Relaxed structures from a DFT study of Rh on Ge's site in Ge4Se3S (P-1)

They can include metastable forms and reference structures, such as a clean host or a free molecule. Learned potentials proposed many of the starting structures, and made any amorphous part.

A periodic cell (Ge31RhS8Se24, atomic moments summing to 0.8 μB), relaxed in r2SCAN+rVV10 with forces of up to 0.12 eV/Å left:
64
Lattice="-11.7588 0.0165 -0.0215 3.5389 -2.9523 -10.8487 -3.7098 -11.5476 0.0072" pbc="T T T"
Ge -6.975 -7.715 -9.572
Ge -5.816 -13.478 -9.527
Ge -4.47 -4.833 -9.461
Ge -1.015 -7.811 -9.382
Ge 1.415 -4.796 -9.386
Se -8.337 -13.833 -9.296
Ge -11.765 -13.161 -9.282
Se -5.908 -10.959 -9.253
Ge -3.34 -10.626 -9.282
Se -7 -5.17 -9.268
Ge -9.556 -10.618 -9.199
Se -9.487 -8.06 -9.183
Se -3.547 -8.075 -9.235
Se -1.085 -5.24 -9.174
Se -2.473 -13.783 -9.132
Se -0.16 -10.846 -8.251
Se -6.505 -8.044 -7.079
S -9.902 -5.163 -7.054
S -4.058 -5.156 -7.092
S -8.747 -10.996 -6.986
Se -7.518 -2.35 -6.967
Se -1.737 -2.244 -7.027
S -3.132 -10.882 -6.868
Ge -6.354 -10.58 -6.752
Se -0.695 -7.942 -6.826
Ge -4.002 -7.587 -6.772
Ge -7.49 -4.874 -6.76
Ge -4.983 -1.889 -6.782
Ge -2.968 -13.269 -6.652
Ge -9.916 -7.552 -6.694
Ge -1.681 -4.778 -6.704
Rh -0.9 -10.274 -5.859
Ge -10.371 -9.899 -4.469
Ge -12.535 -12.495 -4.384
Ge -4.447 -9.774 -4.286
Ge -7.948 -6.964 -4.256
Ge -2.024 -6.816 -4.269
Ge -5.454 -3.972 -4.168
Ge 0.409 -3.843 -4.18
Ge -3.129 -1.171 -4.168
S -2.003 -9.323 -3.965
S -8.968 -3.394 -3.959
Se -10.096 -12.336 -3.856
S -7.876 -9.354 -3.923
Se -5.424 -6.514 -3.894
Se -11.285 -6.383 -3.896
Se -4.327 -12.295 -3.847
S -3.065 -3.583 -3.813
Se -10.814 -9.327 -1.946
Se -9.423 -0.59 -1.905
Se -4.899 -9.362 -1.761
Se -8.396 -6.384 -1.755
Se -2.494 -6.479 -1.706
Se -5.987 -3.595 -1.679
Se -11.857 -3.524 -1.684
Se -3.534 -0.666 -1.666
Ge -13.272 -9.651 -1.566
Ge -7.44 -9.659 -1.558
Ge -8.534 -3.837 -1.565
Ge -10.879 -6.826 -1.43
Ge -5.002 -6.848 -1.418
Ge -2.625 -3.94 -1.446
Ge -0.148 -0.999 -1.367
Ge -6.026 -1.064 -1.329

A periodic cell (Ge31RhS8Se24, charge +1), relaxed in r2SCAN+rVV10:
64
Lattice="-11.7588 0.0165 -0.0215 3.5389 -2.9523 -10.8487 -3.7098 -11.5476 0.0072" pbc="T T T"
Ge -11.783 -13.426 -9.455
Ge -3.483 -10.544 -9.46
Ge -6.936 -7.621 -9.53
Ge -5.808 -13.442 -9.437
Ge -9.343 -10.614 -9.389
Ge -1.043 -7.766 -9.432
Ge -4.459 -4.796 -9.371
Ge 1.402 -4.822 -9.349
Se -5.986 -10.911 -9.193
Se -9.443 -8.065 -9.207
Se -3.567 -8.023 -9.189
Se -6.989 -5.095 -9.162
Se -8.31 -13.818 -9.111
Se -1.096 -5.232 -9.116
Se -2.445 -13.841 -8.918
Se -0.106 -10.978 -8.94
S -8.859 -10.89 -7.036
S -3.117 -10.853 -7.02
Se -6.521 -7.984 -7.028
S -9.93 -5.25 -7.032
S -4.014 -5.13 -7.009
Se -7.553 -2.29 -6.953
Se -0.637 -8.187 -6.877
Se -1.616 -2.223 -6.902
Ge -6.479 -10.506 -6.689
Ge -9.845 -7.674 -6.688
Ge -4 -7.543 -6.685
Ge -8.724 -13.292 -6.579
Ge -7.557 -4.876 -6.613
Ge -1.617 -4.788 -6.625
Ge -2.878 -13.157 -6.475
Ge -0.818 -10.694 -6.508
Rh -12.475 -12.854 -5.003
Ge -10.239 -9.721 -4.176
Ge -7.908 -6.91 -4.161
Ge -11.258 -3.955 -4.242
Se -10.184 -12.295 -4.061
Ge -4.507 -9.625 -4.059
Ge -2.082 -6.829 -4.121
Ge -5.456 -3.932 -4.095
S -8.862 -3.54 -4.071
Ge -3.251 -1.11 -4.071
Se -4.477 -12.195 -3.885
S -2.094 -9.227 -3.852
Se -11.293 -6.471 -3.865
S -7.874 -9.325 -3.796
Se -5.393 -6.484 -3.804
S -3.085 -3.523 -3.754
Se -9.411 -0.69 -2.558
Se -11.793 -3.564 -1.75
Ge -13.299 -9.873 -1.652
Se -10.796 -9.368 -1.702
Se -8.414 -6.338 -1.696
Se -2.497 -6.415 -1.61
Ge -8.533 -3.763 -1.618
Se -5.992 -3.547 -1.631
Ge 0.038 -1.046 -1.556
Se -3.698 -0.619 -1.598
Se -4.941 -9.344 -1.545
Ge -6.24 -1.025 -1.484
Ge -7.491 -9.637 -1.413
Ge -10.894 -6.808 -1.374
Ge -2.572 -3.868 -1.401
Ge -5.007 -6.797 -1.303

A periodic cell (Ge31RhS8Se24, charge -1), relaxed in r2SCAN+rVV10 with forces of up to 0.12 eV/Å left:
64
Lattice="-11.7588 0.0165 -0.0215 3.5389 -2.9523 -10.8487 -3.7098 -11.5476 0.0072" pbc="T T T"
Ge -5.91 -13.506 -9.486
Ge -6.966 -7.673 -9.515
Ge -11.884 -13.458 -9.43
Ge -9.362 -10.659 -9.379
Ge -3.417 -10.633 -9.359
Ge -1.031 -7.761 -9.391
Ge -4.563 -4.845 -9.431
Ge 1.359 -4.772 -9.365
Se -8.472 -13.854 -9.278
Se -5.957 -10.944 -9.245
Se -9.456 -8.112 -9.205
Se -3.545 -8.066 -9.215
Se -7.081 -5.148 -9.186
Se -1.147 -5.225 -9.139
Se -2.527 -13.852 -8.901
Se -0.109 -11.001 -8.907
S -8.794 -10.994 -7.059
S -4.13 -5.177 -7.074
S -3.134 -10.828 -6.961
Se -6.505 -8.04 -7.026
S -9.971 -5.261 -7.025
Se -1.914 -2.206 -7.021
Se -0.621 -8.18 -6.852
Se -7.558 -2.3 -6.936
Ge -6.414 -10.594 -6.753
Ge -9.857 -7.67 -6.68
Ge -4.001 -7.582 -6.736
Ge -1.765 -4.673 -6.688
Ge -4.899 -1.869 -6.745
Ge -7.611 -4.863 -6.626
Ge -0.844 -10.757 -6.448
Ge 0.903 -1.659 -6.1
Rh -12.408 -12.825 -5.001
Ge -11.262 -3.945 -4.262
Ge -10.093 -9.786 -4.161
Ge -2.05 -6.805 -4.153
Ge -7.025 -12.576 -4.069
Ge -4.43 -9.604 -4.086
Ge -7.879 -6.888 -4.14
Ge -5.493 -3.874 -4.093
S -8.887 -3.561 -4.061
Se -9.935 -12.259 -3.885
Se -4.42 -12.153 -3.894
S -2.02 -9.198 -3.852
Se -11.272 -6.453 -3.872
Se -5.384 -6.431 -3.805
S -3.124 -3.461 -3.775
S -7.759 -9.283 -3.741
Se -13.018 -12.22 -2.558
Se -11.812 -3.511 -1.767
Ge -13.223 -9.862 -1.651
Se -10.727 -9.327 -1.708
Se -8.391 -6.32 -1.676
Se -4.834 -9.287 -1.557
Se -2.475 -6.356 -1.63
Ge -8.546 -3.734 -1.64
Se -5.994 -3.515 -1.622
Ge 0.109 -0.991 -1.577
Se -3.491 -0.6 -1.542
Ge -7.357 -9.619 -1.353
Ge -10.863 -6.79 -1.372
Ge -2.585 -3.806 -1.429
Ge -6.058 -0.966 -1.389
Ge -4.966 -6.748 -1.311

A periodic cell (Ge31RhS8Se24, charge -1, atomic moments summing to 1.6 μB), relaxed in r2SCAN+rVV10:
64
Lattice="-11.7588 0.0165 -0.0215 3.5389 -2.9523 -10.8487 -3.7098 -11.5476 0.0072" pbc="T T T"
Ge -11.809 -13.388 -9.456
Ge -6.959 -7.667 -9.525
Ge -5.817 -13.477 -9.433
Ge -9.381 -10.613 -9.392
Ge -3.407 -10.583 -9.377
Ge -1.035 -7.69 -9.409
Ge -4.501 -4.831 -9.416
Ge 1.364 -4.731 -9.384
Se -8.365 -13.843 -9.225
Se -5.939 -10.929 -9.226
Se -9.457 -8.065 -9.208
Se -3.556 -8.036 -9.204
Se -7.035 -5.133 -9.23
Se -1.146 -5.135 -9.184
Se -2.474 -13.786 -8.915
Se -0.099 -10.951 -8.89
S -8.804 -10.952 -7.058
S -9.94 -5.193 -7.059
S -3.103 -10.83 -6.96
Se -6.519 -8.02 -7.03
S -4.065 -5.151 -7.049
Se -7.536 -2.301 -6.971
Se -0.667 -8.013 -6.907
Se -1.745 -2.216 -6.936
Ge -6.427 -10.562 -6.737
Ge -9.927 -7.604 -6.694
Ge -4.004 -7.56 -6.718
Ge -7.564 -4.863 -6.688
Ge -1.669 -4.742 -6.682
Ge -4.963 -1.817 -6.706
Ge -2.837 -13.152 -6.325
Ge -12.542 -10.681 -6.344
Rh -12.449 -12.867 -5.015
Ge -10.177 -9.792 -4.194
Ge -11.23 -3.983 -4.246
Ge -6.989 -12.627 -4.077
Ge -4.486 -9.631 -4.079
Ge -7.933 -6.891 -4.129
Ge -2.079 -6.837 -4.14
Ge -5.495 -3.902 -4.097
Se -10.084 -12.296 -3.966
S -8.884 -3.668 -3.999
Se -4.467 -12.178 -3.87
Se -11.307 -6.508 -3.859
S -7.824 -9.311 -3.784
S -2.079 -9.229 -3.835
Se -5.417 -6.455 -3.804
S -3.122 -3.5 -3.76
Se -9.411 -0.697 -2.517
Se -11.817 -3.557 -1.756
Se -10.771 -9.392 -1.72
Ge -13.275 -9.893 -1.616
Se -4.906 -9.314 -1.557
Se -8.401 -6.419 -1.639
Se -2.503 -6.388 -1.624
Ge -8.563 -3.833 -1.614
Se -6.015 -3.547 -1.635
Se -3.619 -0.624 -1.58
Ge 0.031 -1.037 -1.525
Ge -7.445 -9.64 -1.402
Ge -10.888 -6.861 -1.365
Ge -2.584 -3.843 -1.411
Ge -6.178 -1.002 -1.448
Ge -5.001 -6.774 -1.305

A periodic cell (Ge31RhS8Se24, charge -3), relaxed in r2SCAN+rVV10 with forces of up to 0.23 eV/Å left:
64
Lattice="-11.7588 0.0165 -0.0215 3.5389 -2.9523 -10.8487 -3.7098 -11.5476 0.0072" pbc="T T T"
Ge -5.892 -13.465 -9.493
Ge -11.842 -13.359 -9.457
Ge -6.977 -7.705 -9.51
Ge -4.55 -4.857 -9.45
Ge -9.391 -10.641 -9.388
Ge -1.028 -7.563 -9.408
Ge 1.326 -4.631 -9.443
Se -8.468 -13.867 -9.332
Se -5.89 -10.904 -9.253
Se -7.075 -5.167 -9.268
Se -1.199 -4.993 -9.272
Ge -3.309 -10.627 -9.232
Se -9.463 -8.085 -9.2
Se -3.533 -8.036 -9.218
Se -2.519 -13.736 -8.975
Se -0.065 -10.938 -8.861
S -8.737 -11.015 -7.067
S -4.096 -5.173 -7.085
S -9.943 -5.119 -7.088
Se -6.498 -8.045 -7.026
Se -0.703 -7.786 -6.968
Se -7.549 -2.309 -6.974
Se -1.97 -2.171 -7.039
S -3.062 -10.8 -6.865
Ge -6.357 -10.61 -6.774
Ge -3.981 -7.586 -6.753
Ge -1.717 -4.666 -6.76
Ge -4.845 -1.884 -6.79
Ge -10.013 -7.512 -6.711
Ge -7.584 -4.835 -6.731
Ge -2.749 -13.172 -6.096
Ge -12.437 -10.765 -6.073
Rh -8.713 -1.352 -5.039
Ge -11.192 -4.017 -4.253
Ge -10.089 -9.822 -4.201
Ge -2.06 -6.843 -4.171
Ge -7.057 -12.591 -4.078
Ge -4.452 -9.635 -4.117
Ge -7.933 -6.894 -4.09
Ge -5.532 -3.887 -4.099
Se -9.967 -12.312 -3.877
Se -4.453 -12.166 -3.873
Se -11.303 -6.55 -3.852
S -8.863 -3.798 -3.91
S -2.044 -9.227 -3.838
Se -5.425 -6.437 -3.791
S -3.156 -3.47 -3.781
S -7.742 -9.322 -3.738
Se -9.353 -0.726 -2.561
Se -11.824 -3.541 -1.764
Se -10.751 -9.407 -1.726
Ge -13.245 -9.926 -1.622
Se -4.846 -9.294 -1.571
Se -8.378 -6.499 -1.58
Se -2.486 -6.367 -1.641
Ge -8.56 -3.909 -1.563
Se -6.013 -3.561 -1.621
Ge 0.071 -1.022 -1.554
Se -3.525 -0.628 -1.556
Ge -2.588 -3.821 -1.435
Ge -6.096 -1.004 -1.381
Ge -7.363 -9.642 -1.345
Ge -10.878 -6.896 -1.346
Ge -4.97 -6.763 -1.288

A periodic cell (Ge31RhS8Se24, charge -2, atomic moments summing to 0.8 μB), relaxed in r2SCAN+rVV10 with forces of up to 0.26 eV/Å left:
64
Lattice="-11.7588 0.0165 -0.0215 3.5389 -2.9523 -10.8487 -3.7098 -11.5476 0.0072" pbc="T T T"
Ge -5.874 -13.481 -9.476
Ge -6.971 -7.685 -9.521
Ge -11.849 -13.363 -9.43
Ge -9.39 -10.63 -9.383
Ge -1.016 -7.64 -9.398
Ge -4.545 -4.848 -9.445
Ge 1.354 -4.678 -9.41
Se -8.444 -13.857 -9.302
Se -5.909 -10.923 -9.253
Ge -3.342 -10.628 -9.291
Se -9.459 -8.08 -9.203
Se -3.53 -8.047 -9.222
Se -7.072 -5.149 -9.24
Se -1.166 -5.079 -9.226
Se -2.506 -13.769 -8.918
Se -0.083 -10.939 -8.836
S -8.753 -10.999 -7.07
S -9.948 -5.166 -7.065
S -4.095 -5.175 -7.087
Se -6.499 -8.04 -7.036
Se -7.539 -2.293 -6.95
Se -1.911 -2.191 -7.013
S -3.107 -10.808 -6.904
Se -0.668 -7.917 -6.921
Ge -6.374 -10.597 -6.772
Ge -3.984 -7.584 -6.754
Ge -4.869 -1.866 -6.772
Ge -9.956 -7.565 -6.696
Ge -7.585 -4.842 -6.698
Ge -1.713 -4.68 -6.734
Ge -12.534 -10.74 -6.207
Ge -2.761 -13.174 -6.098
Rh -12.407 -12.863 -5.007
Ge -10.111 -9.815 -4.197
Ge -2.064 -6.839 -4.173
Ge -11.235 -3.995 -4.247
Ge -7.027 -12.601 -4.084
Ge -4.446 -9.636 -4.107
Ge -7.936 -6.883 -4.116
Ge -5.511 -3.897 -4.101
S -8.895 -3.72 -3.973
Se -9.96 -12.291 -3.891
Se -4.431 -12.176 -3.879
S -2.035 -9.232 -3.856
Se -11.304 -6.515 -3.854
S -7.781 -9.3 -3.76
Se -5.425 -6.446 -3.8
S -3.136 -3.478 -3.776
Se -9.336 -0.708 -2.538
Se -11.83 -3.549 -1.753
Se -10.746 -9.377 -1.727
Ge -13.239 -9.899 -1.637
Se -4.852 -9.302 -1.571
Se -8.388 -6.43 -1.616
Se -2.484 -6.383 -1.637
Ge -8.568 -3.845 -1.599
Se -6.016 -3.544 -1.631
Ge 0.082 -1.031 -1.551
Se -3.517 -0.623 -1.56
Ge -7.379 -9.641 -1.372
Ge -10.878 -6.857 -1.35
Ge -2.597 -3.834 -1.426
Ge -6.089 -0.992 -1.391
Ge -4.975 -6.765 -1.304

A periodic cell (Ge31RhS8Se24, atomic moments summing to 0.8 μB), relaxed in r2SCAN+rVV10:
64
Lattice="-11.7588 0.0165 -0.0215 3.5389 -2.9523 -10.8487 -3.7098 -11.5476 0.0072" pbc="T T T"
Ge -6.942 -7.646 -9.524
Ge -5.834 -13.471 -9.446
Ge -11.816 -13.427 -9.43
Ge -9.352 -10.628 -9.396
Ge -3.448 -10.571 -9.424
Ge -1.032 -7.748 -9.415
Ge -4.488 -4.816 -9.393
Ge 1.39 -4.797 -9.356
Se -8.36 -13.832 -9.168
Se -5.967 -10.929 -9.219
Se -9.444 -8.08 -9.214
Se -3.553 -8.032 -9.197
Se -7.013 -5.118 -9.17
Se -1.113 -5.212 -9.131
Se -2.473 -13.836 -8.915
Se -0.104 -10.98 -8.932
S -8.827 -10.924 -7.054
S -3.124 -10.847 -7.008
Se -6.512 -8.005 -7.027
S -9.934 -5.249 -7.032
S -4.048 -5.147 -7.031
Se -0.636 -8.153 -6.879
Se -7.55 -2.293 -6.927
Se -1.71 -2.211 -6.936
Ge -6.445 -10.541 -6.725
Ge -9.86 -7.671 -6.691
Ge -3.997 -7.558 -6.703
Ge -8.694 -13.328 -6.64
Ge -7.567 -4.877 -6.619
Ge -1.658 -4.747 -6.648
Ge -0.815 -10.707 -6.463
Ge -2.882 -13.181 -6.37
Rh -12.429 -12.858 -4.972
Ge -11.234 -3.954 -4.251
Ge -10.172 -9.747 -4.175
Ge -6.965 -12.628 -4.066
Ge -4.471 -9.61 -4.068
Ge -7.897 -6.894 -4.141
Ge -2.069 -6.816 -4.124
Ge -5.462 -3.903 -4.093
Se -10.063 -12.263 -3.987
S -8.868 -3.593 -4.043
Se -4.446 -12.174 -3.894
S -2.061 -9.215 -3.852
Se -11.285 -6.466 -3.867
S -7.821 -9.304 -3.772
Se -5.387 -6.458 -3.803
S -3.09 -3.503 -3.756
Se -9.359 -0.698 -2.552
Se -11.799 -3.544 -1.763
Ge -13.26 -9.878 -1.655
Se -10.765 -9.348 -1.707
Se -8.394 -6.355 -1.67
Se -4.893 -9.316 -1.551
Se -2.483 -6.391 -1.611
Ge -8.537 -3.776 -1.621
Se -5.992 -3.527 -1.633
Ge 0.072 -1.026 -1.57
Se -3.602 -0.615 -1.574
Ge -6.158 -0.991 -1.458
Ge -7.431 -9.633 -1.39
Ge -10.877 -6.803 -1.373
Ge -2.57 -3.842 -1.405
Ge -4.986 -6.773 -1.305

A periodic cell (Ge31RhS8Se24, charge -1), relaxed in r2SCAN+rVV10 with forces of up to 0.12 eV/Å left:
64
Lattice="-11.7588 0.0165 -0.0215 3.5389 -2.9523 -10.8487 -3.7098 -11.5476 0.0072" pbc="T T T"
Ge -11.744 -13.277 -9.477
Ge -6.941 -7.653 -9.514
Ge -1.02 -7.608 -9.464
Ge -5.732 -13.435 -9.393
Ge -9.393 -10.576 -9.404
Ge -3.393 -10.538 -9.379
Ge -4.405 -4.818 -9.371
Ge 1.412 -4.681 -9.426
Se -1.107 -5.031 -9.277
Se -5.933 -10.899 -9.222
Se -9.453 -8.025 -9.203
Se -3.551 -7.993 -9.227
Se -6.95 -5.106 -9.212
Se -8.254 -13.841 -9.129
Se -2.405 -13.711 -8.972
Se -0.083 -10.886 -8.872
S -8.803 -10.903 -7.059
S -9.895 -5.107 -7.106
S -3.116 -10.791 -6.969
Se -6.51 -7.997 -7.029
Se -0.722 -7.799 -6.987
S -3.937 -5.16 -7.025
Se -7.538 -2.264 -6.969
Se -1.546 -2.214 -6.887
Ge -6.417 -10.532 -6.74
Ge -3.965 -7.567 -6.735
Ge -10.003 -7.515 -6.716
Ge -1.492 -4.885 -6.734
Ge -7.52 -4.829 -6.699
Ge -8.694 -13.289 -6.618
Ge -2.816 -13.07 -6.49
Ge -12.499 -10.691 -6.129
Rh -12.499 -12.897 -5.066
Ge -10.234 -9.758 -4.229
Ge -11.208 -4.038 -4.216
Se -10.184 -12.318 -4.073
Ge -4.542 -9.653 -4.08
Ge -7.989 -6.874 -4.111
Ge -2.101 -6.851 -4.124
Ge -5.479 -3.94 -4.113
Ge -3.269 -1.123 -4.103
Se -4.491 -12.209 -3.87
S -2.121 -9.253 -3.858
S -8.878 -3.847 -3.938
S -7.886 -9.345 -3.815
Se -11.332 -6.565 -3.841
Se -5.451 -6.48 -3.806
S -3.104 -3.533 -3.765
Se -9.416 -0.77 -2.602
Ge -13.312 -9.965 -1.665
Se -10.819 -9.443 -1.729
Se -11.824 -3.593 -1.732
Se -6.035 -3.575 -1.663
Se -4.967 -9.337 -1.568
Se -8.402 -6.518 -1.595
Se -2.518 -6.426 -1.62
Ge -8.578 -3.933 -1.584
Ge 0.048 -1.081 -1.55
Se -3.721 -0.65 -1.631
Ge -6.281 -1.044 -1.516
Ge -7.521 -9.661 -1.439
Ge -2.596 -3.872 -1.412
Ge -10.908 -6.916 -1.339
Ge -5.03 -6.794 -1.302

A periodic cell (Ge31RhS8Se24, charge -1), relaxed in r2SCAN+rVV10 with forces of up to 0.16 eV/Å left:
64
Lattice="-11.7588 0.0165 -0.0215 3.5389 -2.9523 -10.8487 -3.7098 -11.5476 0.0072" pbc="T T T"
Ge -5.913 -13.432 -9.554
Ge -6.978 -7.653 -9.57
Ge -11.751 -13.461 -9.497
Ge -3.506 -10.561 -9.494
Ge -1.089 -7.71 -9.505
Ge -4.525 -4.794 -9.462
Ge -9.356 -10.586 -9.381
Ge 1.363 -4.848 -9.44
Se -2.488 -13.862 -9.204
Se -8.398 -13.811 -9.195
Se -6.015 -10.909 -9.178
Se -9.48 -8.044 -9.232
Se -3.599 -8.03 -9.242
Se -1.152 -5.197 -9.209
Se -7.042 -5.125 -9.249
Se -0.1 -10.964 -8.999
S -3.095 -10.937 -7.101
S -9.951 -5.177 -7.086
S -4.061 -5.159 -7.088
S -8.914 -10.879 -7.021
Se -6.55 -7.987 -7.047
Se -0.681 -8.05 -6.959
Se -7.687 -2.252 -7.017
Se -1.76 -2.247 -7.035
Ge -6.519 -10.513 -6.665
Ge -9.873 -7.588 -6.7
Ge -4.03 -7.566 -6.736
Ge -7.57 -4.774 -6.692
Ge -1.681 -4.775 -6.708
Ge 0.745 -1.834 -6.704
Ge -8.911 -13.296 -6.615
Ge -0.824 -10.535 -6.578
Rh -12.466 -11.124 -4.286
Ge -1.976 -6.983 -4.199
Ge -11.161 -3.984 -4.236
Ge -10.414 -9.752 -4.108
Ge -4.495 -9.677 -4.052
Ge -7.92 -6.958 -4.097
Ge -5.475 -3.922 -4.131
Ge -3.166 -1.119 -4.134
Se -10.245 -12.296 -4.043
Se -4.354 -12.223 -3.894
Se -5.392 -6.46 -3.853
S -8.878 -3.696 -3.93
S -7.755 -9.335 -3.791
Se -11.264 -6.558 -3.844
S -3.074 -3.542 -3.825
S -2.093 -9.393 -3.62
Se -9.365 -0.569 -2.031
Se -2.47 -6.446 -1.699
Se -5.984 -3.563 -1.663
Se -11.795 -3.538 -1.745
Se -3.619 -0.678 -1.662
Se -4.897 -9.319 -1.557
Se -8.333 -6.479 -1.596
Ge -8.54 -3.898 -1.628
Ge -7.44 -9.661 -1.461
Se -10.727 -9.353 -1.548
Ge -2.553 -3.892 -1.485
Ge -6.164 -1.028 -1.532
Ge -0.079 -1.017 -1.466
Ge -4.968 -6.776 -1.362
Ge -10.826 -6.833 -1.321
Ge -13.212 -9.756 -1.155

A periodic cell (Ge31RhS8Se24, charge -2, atomic moments summing to 0.8 μB), relaxed in r2SCAN+rVV10 with forces of up to 0.14 eV/Å left:
64
Lattice="-11.7588 0.0165 -0.0215 3.5389 -2.9523 -10.8487 -3.7098 -11.5476 0.0072" pbc="T T T"
Ge -11.681 -13.289 -9.614
Ge -6.955 -7.627 -9.551
Ge -5.773 -13.438 -9.49
Ge -9.386 -10.502 -9.532
Ge -4.461 -4.816 -9.455
Ge -3.351 -10.558 -9.402
Ge -0.961 -7.685 -9.375
Ge 1.42 -4.735 -9.404
Se -8.284 -13.818 -9.255
Se -5.907 -10.909 -9.269
Se -3.501 -8.033 -9.251
Se -1.103 -5.113 -9.257
Se -0.052 -10.867 -9.192
Se -9.449 -7.962 -9.218
Se -6.984 -5.109 -9.232
Se -2.41 -13.743 -9.134
S -8.819 -10.889 -7.143
Se -6.479 -8.003 -7.057
S -3.982 -5.174 -7.093
S -9.923 -5.033 -7.068
Se -7.539 -2.13 -7.116
S -3.137 -10.868 -7.018
Se -1.698 -2.263 -6.963
Se -0.632 -7.978 -6.909
Ge -8.769 -13.271 -6.767
Ge -6.438 -10.55 -6.773
Ge -3.957 -7.591 -6.776
Ge -1.571 -4.863 -6.755
Ge -2.997 -13.189 -6.684
Ge -9.952 -7.49 -6.674
Ge -7.548 -4.633 -6.683
Ge -12.885 -11.108 -5.488
Rh -10.157 -1.474 -4.464
Ge -1.923 -6.912 -4.325
Ge -10.104 -9.788 -4.218
Ge -7.845 -6.884 -4.153
Ge 0.442 -3.941 -4.183
Ge -7.036 -12.611 -4.098
Ge -4.477 -9.645 -4.068
Ge -5.492 -3.915 -4.123
S -8.96 -3.603 -3.999
Se -9.995 -12.262 -3.928
Se -11.22 -6.561 -3.894
S -7.733 -9.293 -3.788
S -2.044 -9.315 -3.807
Se -5.362 -6.441 -3.785
S -3.138 -3.474 -3.781
Se -4.352 -12.149 -3.715
Se -9.421 -0.731 -2.085
Se -10.694 -9.402 -1.713
Se -8.336 -6.406 -1.666
Se -2.408 -6.416 -1.74
Se -11.839 -3.576 -1.678
Se -6.029 -3.536 -1.661
Se -4.828 -9.314 -1.575
Ge -8.563 -3.837 -1.634
Se -3.512 -0.617 -1.578
Ge -13.195 -9.813 -1.492
Ge -6.088 -0.983 -1.462
Ge -7.364 -9.633 -1.404
Ge -10.824 -6.863 -1.393
Ge -2.592 -3.903 -1.428
Ge -4.853 -6.791 -1.236
Ge -0.044 -1.071 -1.225

A periodic cell (Ge31RhS8Se24, charge -2, atomic moments summing to 0.8 μB), relaxed in r2SCAN+rVV10 with forces of up to 0.14 eV/Å left:
64
Lattice="-11.7588 0.0165 -0.0215 3.5389 -2.9523 -10.8487 -3.7098 -11.5476 0.0072" pbc="T T T"
Ge -11.721 -13.328 -9.581
Ge -6.96 -7.691 -9.506
Ge -5.737 -13.445 -9.41
Ge -9.356 -10.577 -9.381
Ge -3.393 -10.527 -9.389
Ge -1.039 -7.601 -9.421
Ge -4.456 -4.806 -9.43
Ge 1.388 -4.731 -9.407
Se -1.145 -5.033 -9.254
Se -8.262 -13.826 -9.151
Se -5.921 -10.902 -9.218
Se -9.465 -8.031 -9.165
Se -3.564 -7.989 -9.219
Se -6.996 -5.152 -9.214
Se -2.4 -13.746 -9.074
Se -0.054 -10.944 -8.895
S -3.988 -5.153 -7.053
S -9.912 -5.098 -7.068
Se -7.452 -2.337 -7.085
S -8.779 -10.929 -7.035
S -3.087 -10.807 -7.007
Se -6.506 -8.013 -7.01
Se -0.725 -7.833 -6.956
Se -1.577 -2.219 -6.909
Ge -6.394 -10.548 -6.718
Ge -3.97 -7.558 -6.722
Ge -10.022 -7.505 -6.673
Ge -7.516 -4.858 -6.719
Ge -1.557 -4.849 -6.723
Ge -8.656 -13.322 -6.635
Ge -2.771 -13.126 -6.593
Ge -12.444 -10.829 -6.232
Rh -8.803 -1.475 -5.27
Ge -10.28 -9.755 -4.167
Ge -6.868 -12.647 -4.097
Ge -7.982 -6.884 -4.106
Ge -2.089 -6.937 -4.081
Ge -11.265 -3.972 -4.141
Ge -5.476 -3.909 -4.097
Se -10.248 -12.286 -4.021
Ge -4.413 -9.713 -4.046
S -8.947 -3.689 -3.902
S -7.89 -9.31 -3.798
Se -11.331 -6.538 -3.807
Se -5.444 -6.464 -3.811
Se -4.366 -12.239 -3.745
S -2.05 -9.313 -3.695
S -3.095 -3.521 -3.74
Se -9.483 -0.67 -1.89
Se -6.044 -3.538 -1.653
Se -10.775 -9.422 -1.642
Se -4.95 -9.308 -1.564
Se -8.398 -6.467 -1.598
Se -2.529 -6.405 -1.585
Ge -8.591 -3.872 -1.567
Se -11.841 -3.586 -1.64
Se -3.667 -0.632 -1.634
Ge -6.232 -0.99 -1.52
Ge -7.492 -9.653 -1.428
Ge -2.607 -3.87 -1.38
Ge -13.285 -9.815 -1.337
Ge -10.884 -6.894 -1.315
Ge -5.037 -6.77 -1.308
Ge -0.093 -1.058 -1.263
